DFT results

- V12PtGa3 (space group Pmmm): r2SCAN distance between nearest vanadium atoms 2.31 Å, NN V–Pt separation 2.65 Å, NN V–Ga separation 2.66 Å